Simulation summary

compound, space group, case, functional, ionization energy [eV]
monoclinic Sr4GaCN5(001) surface, "P2_1/c, #14", "terminated by 2 Sr, with N beneath, from the bulk band edges", r2SCAN, 1.96
rhombohedral aluminum selenate(0001) surface, "R-3, #148", "Al-terminated, with 3 O and 3 O beneath, from the bulk band edges", HSE06, 10.41
natalyite (VNaSi2O6), -, "(100) slab, terminated by half a plane of NaV, with O beneath, from the bulk band edges", HSE06, 4.39
K4Ge(P2S6)2, C2/c, "(110) surface, ending in S over K and 2 S, from the bulk band edges", HSE06, 5.98